formula & symmetry & theory & elastic Debye temperature [K] \\
\hline
IrMoRe$_2$Ta$_4$ & Pmmm & PET-OMAD-S (machine-learned potential) & 326.0 \\